MnPt2Te6 in C2/m
functional: r²SCAN+rVV10
plasma frequency: 2.31 eV
rms Fermi velocity: 4.53 ×10⁵ m/s
resistivity times mean free path: 44.4 ×10⁻¹⁶ Ω m²
lowest plasma frequency: 2.03 eV
highest plasma frequency: 2.47 eV
resistivity times mean free path along best axis: 39.0 ×10⁻¹⁶ Ω m²

orthorhombic ErNiGa₂ in Cmcm, no. 63
functional: r²SCAN
states at the Fermi level per eV per atom of its element (Er 5d): 0.54
states at the Fermi level per eV per atom of its element (Ni 3d): 0.30
states at the Fermi level per eV per atom of its element (Ga 4s): 0.021
states at the Fermi level per eV per atom of its element (Ga 4p): 0.23

tetragonal KAcSnO₄ in I4mm, no. 107
functional: r²SCAN
electron mass (in the ab plane): 0.36 m_e
electron mass (along c): 0.58 m_e

monoclinic La₃Ni₄Zn₂ in C2/m, no. 12
functional: r²SCAN
width of hyperbolic range: 0.00 eV
mean interband ε2 from 800 to 2500 nm: 44